- a-In–Ga–Zn–O with cation ratio In:Ga:Zn = 3:2:1, In atom (with a share of the trapped electrons; neighbours O at 2.14, 2.15, 2.18, 2.24 and 2.39 Å; nearest metal In at 3.11 Å; 1.97 Å from the defect) at an O vacancy with one H 2.8 Å away (charge -1; as H on metal; the missing O was bonded to 4 In; the metals nearest to the vacant site are In at 1.7 Å, In at 2.0 Å, In at 2.2 Å, In at 2.4 Å and Ga at 3.4 Å): LAK on r2SCAN geometries (remark: such values missed their lab check, which had only other elements; a learned potential made the glass; it may ionize in a larger cell; metals trap two of the electrons, and in HSE06 such forms are almost never as stable as charge +1; the sign means little, as η is near 1) quadrupole coupling constant C_Q of ¹¹⁵In -168 MHz, η (EFG) 0.92
- amorphous InZnO_x (In/Zn = 5/1), In atom (bonded to 5 O; 3.15 Å from the defect) at interstitial H (charge +1; as a hydroxyl; nearest metals In at 2.6 Å, In at 2.8 Å, In at 2.9 Å, In at 2.9 Å and In at 3.1 Å): r2SCAN (remark: such values missed their lab check, which had only other elements; a learned potential made the glass) quadrupole coupling constant C_Q of ¹¹⁵In -191 MHz, η (EFG) 0.52